Computed values

[r²SCAN+D4] orthorhombic CuHgSeCl (space group Pbam): smallest energy separation to the next band among states near the valence band maximum = 0.00 eV, effective hole mass mh* along the direction of smallest mass = 0.34 mₑ, highest hole effective mass in any crystal direction = 8.58 mₑ, VB1–VB2 splitting at the VBM = 0.25 eV
[r²SCAN, Reuss's bound at 300 K] orthorhombic ZnBeSi2O6 (space group C222): bulk modulus (Reuss bound) at 300 K calculated with r²SCAN = 138 GPa